First-principles data

We ran PBE on matlockite-type BaFCl ((001) biaxial strain, ε = +0.8%) and found that its ΔE vs. the undeformed cell is 0.368 meV atom⁻¹ and its mean in-plane stress σ∥ (positive = tensile) is 0.421 GPa.

We ran PET-OMat-S (machine-learned potential) on Cd4SeTe3 (R3m) (+1% biaxial strain in the (10-10) plane) and found that its ΔE vs. the undeformed cell is 1.224 meV atom⁻¹ and its mean in-plane stress σ∥ (positive = tensile) is 0.571 GPa.

When w-BN (P63mc) (+1% uniaxial strain along [0001]) is calculated with PBEsol, the ΔE vs. the undeformed cell is 1.768 meV atom⁻¹ and the tension-positive uniaxial stress is 10.09 GPa.

When Rh3Te8 (R-3) (-2.25% uniaxial strain along [1-100], other dimensions held) is calculated with PET-OMat-S (machine-learned potential), the ΔE vs. the undeformed cell is 3.960 meV atom⁻¹ and the tension-positive uniaxial stress is -2.381 GPa.

We ran PET-OMat-S (machine-learned potential) on TiW2NbSi4 (Pmm2) (+1.6% strain applied along the [100] axis) and found that its ΔE vs. the undeformed cell is 0.722 meV atom⁻¹ and its tension-positive uniaxial stress is 0.919 GPa.

When Ga2AlNSb2 (I-4m2) ((110) biaxial strain, ε = -1%) is calculated with PET-MAD-S 1.6 (machine-learned potential), the ΔE vs. the undeformed cell is 1.431 meV atom⁻¹ and the mean in-plane stress σ∥ (positive = tensile) is -1.023 GPa.

We ran LDA on GaAl (R-3m) ((10-10) biaxial strain, ε = -1.5%) (remark: doubtful) and found that its ΔE vs. the undeformed cell is 0.790 meV atom⁻¹.

When CaHBr (calcium hydride bromide) (P4/nmm) ((001) biaxial strain, ε = +2%) is calculated with PBE+D3(BJ), the ΔE vs. the undeformed cell is 2.659 meV atom⁻¹ and the mean in-plane stress σ∥ (positive = tensile) is 1.062 GPa.

When RuRh (C2) ((010) biaxial strain, ε = -0.5%) is calculated with PET-OMAD-S (machine-learned potential), the ΔE vs. the undeformed cell is 1.338 meV atom⁻¹ and the mean in-plane stress σ∥ (positive = tensile) is -3.224 GPa.

When rock salt niobium(IV) carbide (under biaxial strain of +2.4% in the (001) plane, other dimensions fixed) is calculated with PET-MAD-S 1.6 (machine-learned potential), the ΔE vs. the undeformed cell is 23.50 meV atom⁻¹ and the mean in-plane stress σ∥ (positive = tensile) is 14.34 GPa.

When GeSi3 (R3m) (+1.2% uniaxial strain along [0001]) is calculated with PET-OMat-S (machine-learned potential), the ΔE vs. the undeformed cell is 1.499 meV atom⁻¹ and the tension-positive uniaxial stress is 1.885 GPa.

When Pb3CdSn2S6 (Cmmm) (+1.5% biaxial strain in the (100) plane, other dimensions held) is calculated with PBEsol, the ΔE vs. the undeformed cell is 4.890 meV atom⁻¹ and the mean in-plane stress σ∥ (positive = tensile) is 2.174 GPa.

When MnTe (manganese monotelluride) (Fm-3m) ((111) biaxial strain, ε = +1.5%) is calculated with r2SCAN (remark: not the ground state; doubtful: it includes the strain energy of another functional's geometry), the ΔE vs. the undeformed cell is -16.75 meV atom⁻¹.

We ran GFN1-xTB (tight binding) on Ga3P2As (P3m1) (+3.6% shear, axes [1-100] and [0001]) and found that its ΔE vs. the undeformed cell is 2.933 meV atom⁻¹ and its shear stress is 1.161 GPa.

When Mg2Cd2SeTe3 (Fmm2) (under biaxial strain of +2.4% in the (001) plane, other dimensions fixed) is calculated with PBEsol, the ΔE vs. the undeformed cell is 9.176 meV atom⁻¹ and the mean in-plane stress σ∥ (positive = tensile) is 1.924 GPa.

When MgGeN2 (R-3m) (-2% biaxial strain in the (0001) plane) is calculated with vdW-DF-C09, the ΔE vs. the undeformed cell is 13.22 meV atom⁻¹ and the mean in-plane stress σ∥ (positive = tensile) is -11.47 GPa.

When alpha-BaSnP2O8 (-4.5% strain applied along the [010] axis) is calculated with vdW-DF-C09, the ΔE vs. the undeformed cell is 14.87 meV atom⁻¹ and the tension-positive uniaxial stress is -7.680 GPa.

We ran PET-OMat-S (machine-learned potential) on Ge5Si7 (P3m1) ((10-10) biaxial strain, ε = -1%) and found that its ΔE vs. the undeformed cell is 2.386 meV atom⁻¹ and its mean in-plane stress σ∥ (positive = tensile) is -1.758 GPa.

We ran PBE on InGa2P3 (P3m1) (under biaxial strain of -3.6% in the (11-20) plane, other dimensions fixed) and found that its ΔE vs. the undeformed cell is 34.27 meV atom⁻¹ and its mean in-plane stress σ∥ (positive = tensile) is -7.244 GPa.

When rutile titanium(IV) oxide ((001) biaxial strain, ε = +1%) is calculated with revPBE, the ΔE vs. the undeformed cell is 2.015 meV atom⁻¹ and the mean in-plane stress σ∥ (positive = tensile) is 2.927 GPa.

When wurtzite cadmium(II) sulfide (P63mc) (ε = -2.4% along [11-20], all other strain components zero) is calculated with SevenNet-l3i5 (machine-learned potential), the ΔE vs. the undeformed cell is 3.501 meV atom⁻¹ and the tension-positive uniaxial stress is -1.797 GPa.

When KNaAl2Te4 (I422) (-1.5% uniaxial strain along [001]) is calculated with vdW-DF-cx, the ΔE vs. the undeformed cell is 1.298 meV atom⁻¹ and the tension-positive uniaxial stress is -0.954 GPa.

We ran LDA on SiGe (R-3m) (under biaxial strain of +3% in the (10-10) plane, other dimensions fixed) and found that its ΔE vs. the undeformed cell is 23.13 meV atom⁻¹ and its mean in-plane stress σ∥ (positive = tensile) is 5.530 GPa.

When CoRh2O4 (cobalt rhodium oxide) (Fd-3m) ((001) biaxial strain, ε = -0.75%) is calculated with PET-OMat-S (machine-learned potential), the ΔE vs. the undeformed cell is 0.741 meV atom⁻¹ and the mean in-plane stress σ∥ (positive = tensile) is -1.412 GPa.

When In2PAs (Pmn21) (-1% strain applied along the [100] axis) is calculated with SevenNet-0+D3(BJ) (machine-learned potential), the ΔE vs. the undeformed cell is 0.530 meV atom⁻¹ and the tension-positive uniaxial stress is -0.629 GPa.

We ran PBE on a sheet of GeSnI4 (-1.5% biaxial strain in its plane) and found that its ΔE vs. the undeformed cell is 2.180 meV atom⁻¹ and its mean in-plane 2D stress (positive = tensile) is -0.393 N/m.

When TaNbRu2 (P4/mmm) ((001) biaxial strain, ε = +0.75%) is calculated with PET-OMAD-S (machine-learned potential), the ΔE vs. the undeformed cell is 1.591 meV atom⁻¹ and the mean in-plane stress σ∥ (positive = tensile) is 2.130 GPa.

We ran PET-OMat-S (machine-learned potential) on Si3CSn2 (P3m1) (under biaxial strain of +4.5% in the (0001) plane, other dimensions fixed) and found that its ΔE vs. the undeformed cell is 41.64 meV atom⁻¹ and its mean in-plane stress σ∥ (positive = tensile) is 6.356 GPa.

When Ru4Ir (Cm) (-1.5% uniaxial strain along [010]) is calculated with MACE-MPA-0 (machine-learned potential), the ΔE vs. the undeformed cell is 6.252 meV atom⁻¹ and the tension-positive uniaxial stress is -9.713 GPa.

When TiPtSi (Pnma) ((001) biaxial strain, ε = +2%) is calculated with PBEsol, the ΔE vs. the undeformed cell is 11.96 meV atom⁻¹ and the mean in-plane stress σ∥ (positive = tensile) is 6.588 GPa.

We ran GFN1-xTB (tight binding) on WMoS4 (P-6m2) ((0001) biaxial strain, ε = -2%) (remark: doubtful: it relaxed to a cell whose proportions differ from the given one's by over 8%) and found that its ΔE vs. the undeformed cell is 9.622 meV atom⁻¹ and its mean in-plane stress σ∥ (positive = tensile) is -4.604 GPa.

When InGa6AlN8 (P-42m) ((001) biaxial strain, ε = +1.2%) is calculated with MACE-MPA-0+D3(BJ) (machine-learned potential), the ΔE vs. the undeformed cell is 2.149 meV atom⁻¹ and the mean in-plane stress σ∥ (positive = tensile) is 2.433 GPa.